{"compound": "Nb3Cr2Mo3", "space_group": "Immm, No. 71", "method": "HSE", "ΔEf [eV per atom]": 0.24}
{"compound": "NbWCu2Rh2", "space_group": "Imm2", "method": "SevenNet-l3i5 (machine-learned potential)", "ΔEf [eV per atom]": -0.05}
{"compound": "Cu5InF8", "space_group": "R-3m, No. 166", "method": "LDA", "ΔEf [eV per atom]": -1.54}
{"compound": "ZnInAlTe4", "space_group": "I-4, No. 82", "method": "GAM", "remark": "doubtful: it includes the strain energy of another functional's geometry", "ΔEf [eV per atom]": -0.16}
{"compound": "HfSbTe4", "space_group": "C2/m, No. 12", "method": "rev-vdW-DF2", "ΔEf [eV per atom]": -0.41}
{"compound": "Ag2In5", "space_group": "C2/m", "method": "LDA", "remark": "doubtful: it includes the strain energy of another functional's geometry", "ΔEf [eV per atom]": 0.03}
{"compound": "H6FeO3F3", "space_group": "R3m, No. 160", "method": "HSE", "remark": "not the ground state; doubtful: it includes the strain energy of another functional's geometry", "ΔEf [eV per atom]": -1.57}
{"compound": "Zr5Al2C3", "space_group": "R-3m", "method": "LDA", "ΔEf [eV per atom]": -0.78}
{"compound": "ordered Hg0.75Zn0.25S", "space_group": "Amm2, No. 38", "system": "Ima2 ordering", "method": "BEEF-vdW", "remark": "doubtful: it includes the strain energy of another functional's geometry", "ΔEf [eV per atom]": -0.22}
{"compound": "Zr2MnFeIr2Al2", "space_group": "P-4m2", "method": "PET-OMat-S (machine-learned potential)", "ΔEf [eV per atom]": -0.62}
{"compound": "CrVO4-type gallium phosphate", "expt.": "GaPO4 (trigonal, P3121): formation enthalpy = -1413 kJ/mol", "method": "MS1", "ΔEf [eV per atom]": -2.16}
{"compound": "Ru3NiGa2", "space_group": "P-3m1, No. 164", "method": "RPA@PBEsol", "remark": "doubtful: it includes the strain energy of another functional's geometry", "ΔEf [eV per atom]": -0.17}
{"compound": "Ta2MoGa2", "space_group": "P4/mbm, No. 127", "method": "GGA-PBEsol", "ΔEf [eV per atom]": -0.21}
{"compound": "C6H21BN3P", "space_group": "Cc, No. 9", "method": "rVV10", "ΔEf [eV per atom]": -0.18}
{"compound": "AgAlSe2 (silver aluminum selenide)", "space_group": "Amm2, No. 38", "method": "MACE-MPA-0 (machine-learned potential)", "ΔEf [eV per atom]": -0.49}
{"compound": "Pd3Al", "space_group": "I4/mmm, No. 139", "method": "LDA", "remark": "doubtful: it includes the strain energy of another functional's geometry", "ΔEf [eV per atom]": -0.61}
{"compound": "Sc6BC", "space_group": "P2/m, No. 10", "method": "GGA-PBEsol", "ΔEf [eV per atom]": -0.12}
{"compound": "ordered W0.125Mo0.875", "space_group": "Fm-3m, No. 225", "method": "MACE-MPA-0 (machine-learned potential)", "ΔEf [eV per atom]": 0.43}
{"compound": "KAlTe2", "space_group": "Immm, No. 71", "method": "AM05", "remark": "doubtful: it includes the strain energy of another functional's geometry", "ΔEf [eV per atom]": -0.74}
{"compound": "Ba2CaUO6", "space_group": "Fm-3m, No. 225", "expt.": "Ba2CaUO6 (perovskite type): formation enthalpy = -3295.8 kJ/mol, or -3.4159 eV/atom (298.15 K, solution calorimetry)", "method": "HSE", "ΔEf [eV per atom]": -3.23}
{"compound": "Y4TiP5", "space_group": "I4/m, No. 87", "method": "OFR2", "ΔEf [eV per atom]": -1.59}
{"compound": "Ca2HgO2I2", "space_group": "C2/m, No. 12", "method": "LAK", "ΔEf [eV per atom]": -1.94}
{"compound": "CoCu6Al7", "space_group": "P2/m", "method": "BEEF-vdW", "ΔEf [eV per atom]": -0.23}
{"compound": "LaCuSbS", "space_group": "R-3m, No. 166", "method": "GGA-PBEsol", "ΔEf [eV per atom]": -1.01}
{"compound": "LiNbRuSi", "space_group": "F-43m, No. 216", "method": "LDA", "ΔEf [eV per atom]": -0.55}
{"compound": "Ca3Fe2O5I2", "space_group": "I4/mmm, No. 139", "method": "mBEEF", "remark": "doubtful: it includes the strain energy of another functional's geometry", "ΔEf [eV per atom]": -2.18}
{"compound": "Ba2AlO3Br", "space_group": "P4/nmm, No. 129", "method": "HSE", "remark": "doubtful: it includes the strain energy of another functional's geometry", "ΔEf [eV per atom]": -2.80}
{"compound": "Ti8Ni", "space_group": "I4/mmm, No. 139", "method": "GGA-PBEsol", "ΔEf [eV per atom]": -0.02}
{"compound": "Np2Pt2Tl", "space_group": "P4/mbm, No. 127", "method": "LDA", "remark": "not the ground state", "ΔEf [eV per atom]": -0.08}
{"compound": "In3Y3RhCuZn", "space_group": "P-62c, No. 190", "method": "r²SCAN", "ΔEf [eV per atom]": -0.65}
{"compound": "B4NP2As", "space_group": "P3m1, No. 156", "method": "WC", "ΔEf [eV per atom]": -0.21}
{"compound": "CoAl2Ge2", "space_group": "C2/m, No. 12", "method": "r²SCAN", "ΔEf [eV per atom]": -0.09}